CdTi$_{3}$C$_{2}$ MAX phase | DFT-r2SCAN | modulus of rigidity: 91 GPa | elastic modulus: 227 GPa
SnPb$_{7}$Rb$_{24}$F$_{48}$ in P$\bar{1}$ | DFT-r2SCAN | modulus of rigidity: 11 GPa | elastic modulus: 28 GPa
Bi$_{3}$Hf$_{4}$Te in P$\bar{6}$m2 | DFT-r2SCAN | modulus of rigidity: 35 GPa | elastic modulus: 92 GPa
NpNbO4 in C2/c | DFT-r2SCAN | modulus of rigidity: 58 GPa | elastic modulus: 152 GPa
Zr4SiC2 in Cmcm | DFT-r2SCAN | modulus of rigidity: 103 GPa | elastic modulus: 256 GPa
Ta$_{2}$ZrSe$_{6}$ in P$\bar{3}$1m | r²SCAN+D4 | modulus of rigidity: 25 GPa | elastic modulus: 62 GPa
Pd$_{3}$NbTa$_{2}$ in Pmma | DFT-r2SCAN | modulus of rigidity: 83 GPa | elastic modulus: 220 GPa
NdMg5Ni in Cmcm | DFT-PBEsol | modulus of rigidity: 24 GPa | elastic modulus: 62 GPa
TlCu3S2 in C2/m | r²SCAN+rVV10 | modulus of rigidity: 20 GPa | elastic modulus: 54 GPa
Al$_{2}$MnSi in P4$_{2}$/mnm | DFT-r2SCAN | modulus of rigidity: 90 GPa | elastic modulus: 219 GPa
Pt2Tl3 in R-3c | DFT-r2SCAN | modulus of rigidity: 13 GPa | elastic modulus: 37 GPa
MgZr3Co8 in R3m | DFT-r2SCAN | modulus of rigidity: 39 GPa | elastic modulus: 109 GPa
TaNb2Ru3 in Pmma | DFT-r2SCAN | modulus of rigidity: 92 GPa | elastic modulus: 245 GPa
NiZr12Sn3O32 in I-42m | DFT-r2SCAN | modulus of rigidity: 34 GPa | elastic modulus: 96 GPa
Sn$_{2}$Mg$_{2}$As$_{3}$P in C2 | DFT-r2SCAN | modulus of rigidity: 26 GPa | elastic modulus: 68 GPa
Zr$_{3}$CN$_{2}$ in P$\bar{3}$m1 | DFT-r2SCAN | modulus of rigidity: 171 GPa | elastic modulus: 418 GPa
BaPdO3 in Pm-3m | DFT-r2SCAN | modulus of rigidity: 68 GPa | elastic modulus: 175 GPa
VCd$_{11}$Hg$_{12}$O$_{24}$ in C2/m | DFT-r2SCAN | modulus of rigidity: 14 GPa | elastic modulus: 39 GPa
Ca4N2HI in R-3m | r²SCAN+rVV10 | modulus of rigidity: 40 GPa | elastic modulus: 97 GPa
NaIrO3 in Cmcm | DFT-PBEsol | modulus of rigidity: 51 GPa | elastic modulus: 133 GPa
Ni2Ga2Ge in P-3m1 | DFT-PBEsol | modulus of rigidity: 64 GPa | elastic modulus: 166 GPa
Ga$_{3}$Zn$_{2}$Ca$_{3}$ in Cmcm | DFT-r2SCAN | modulus of rigidity: 33 GPa | elastic modulus: 81 GPa
Y$_{4}$GeSe$_{3}$ in I4/mmm | DFT-PBEsol | modulus of rigidity: 50 GPa | elastic modulus: 124 GPa
rock-salt ScN in Fm-3m | DFT-r2SCAN | modulus of rigidity: 169 GPa | elastic modulus: 401 GPa
rankinite (Ca$_{3}$Si$_{2}$O$_{7}$) | r²SCAN+rVV10 | modulus of rigidity: 50 GPa | elastic modulus: 127 GPa
FeCo4Ni7 in P-1 | DFT-r2SCAN | modulus of rigidity: 104 GPa | elastic modulus: 268 GPa
Al$_{2}$Ca$_{2}$Te$_{2}$S$_{3}$ in P$\bar{3}$m1 | DFT-r2SCAN | modulus of rigidity: 15 GPa | elastic modulus: 36 GPa
MnFe3Al4 in P4/mmm | DFT-r2SCAN | modulus of rigidity: 72 GPa | elastic modulus: 182 GPa
AgIr2O6 in P-31m | DFT-r2SCAN | modulus of rigidity: 36 GPa | elastic modulus: 96 GPa
NbS$_{3}$-I | r²SCAN+D4 | modulus of rigidity: 26 GPa | elastic modulus: 65 GPa
AgRh$_{24}$Co$_{23}$As$_{24}$ in Pm | DFT-r2SCAN | modulus of rigidity: 57 GPa | elastic modulus: 156 GPa
ZnAl in R-3m | r²SCAN+D4 | modulus of rigidity: 31 GPa | elastic modulus: 85 GPa